Computed values

At the PBEsol+DMFT at 600 K, paramagnetic level, eta-Mn3N2 (I4/mmm) shows a largest instantaneous local magnetic moment along one axis from DMFT of 4.28 Bohr magnetons, a maximum single-axis long-lived local moment of the paramagnetic phase from DMFT of 4.17 Bohr magnetons and a DMFT gap in the paramagnetic phase of 0.0 eV.